Formula, Symmetry, System, Theory, Remark, Result, experiment
monoclinic ordered NiGe₀.₅Si₀.₅, "P2₁, No. 4", -, DFT-LDA, -, volume 11.6 Å³/atom, -
monoclinic ordered Al₀.₆₂₅Ga₀.₃₇₅N, "Cm, No. 8", -, r²SCAN, doubtful: it includes the strain energy of another functional's geometry, energy of mixing from GaN and AlN in the P63mc structure 3.612 meV/atom, -
trigonal MgZnPI(11-20) surface, "P3m1, No. 156", 6.4 Å thick film, GGA-PBEsol, -, surface energy 0.37 J/m2, -
orthorhombic In₆P₅As, "C222, No. 21", "neutral phosphorus self-interstitial, supercell size: 24 atoms, reference: pure elements", GGA-PBE, -, formation energy 2.62 eV, -
TlAlPAs, P3m1, "(11-20) surface, 8.2 Å film", GGA-PBE, -, calculated smallest direct gap 1.204 eV, -
trigonal ordered Mg₀.₅Zn₀.₅O, "P3m1, No. 156", "neutral magnesium vacancy (site 2 of 3), supercell size: 36 atoms", GGA-PBEsol, "doubtful: the moment doesn't fit the electron count, so bands are partly filled on this k-mesh", net spin moment of the cell 1.742 μB; largest spin moment on one atom 0.353 μB, -
monoclinic ordered Si₂.₅Ge₀.₅N₄, "Pm, No. 6", "carbon-for-nitrogen substitution (site 3 of 8), sublattice concentration 1/16", revPBE+D3(BJ), doubtful: it includes the strain energy of another functional's geometry, substitution energy 3.20 eV, -
triclinic Al₅In₃Ga₄As₁₂, "P1, No. 1", -, r²SCAN, -, electron effective mass 0.08 m_e, -
monoclinic HfTi₅N₆, "C2/m, No. 12", -, MACE-MPA-0 (machine-learned potential), -, bulk modulus 246 GPa, -
umangite (Cu₃Se₂), -, "(100) surface plane, 12.8 Å thick film", optB88-vdW, -, calculated band gap 0.00 eV, -
orthorhombic SrCuO₂, -, "neutral oxygen vacancy (6-fold site), supercell size: 32 atoms, reference: pure elements", SevenNet-0 (machine-learned potential), -, formation energy 3.61 eV, -
GeSiO4, Cmmm, "(100) surface, 15.3 Å film", GGA-PBEsol, -, electron affinity 5.06 eV, -
B1 zinc(II) oxide, -, -, GGA-PBE, -, calculated band gap 0.77 eV, "ZnO (wurtzite, P63mc): band gap 3.37 eV (bulk)"
α-quartz SiO2, P3221, "(0001) surface, 9.1 Å film", r²SCAN, -, electron affinity 4.52 eV, SiO2 (amorphous): electron affinity 0.9 eV (298 K)
RuNiAl₂, -, "(110) film, thickness ~10 Å, Co replacing the outermost Al atoms", r²SCAN, doubtful, work function 4.88 eV, -
cubic TiNb₃Li₄, "Im-3m, No. 229", -, SevenNet-0 (machine-learned potential), -, shear modulus (Hill average) 22.09 GPa; Young's modulus (Hill average) 60.63 GPa; highest zone-centre vibration of the computed cell 455.2 cm⁻¹, -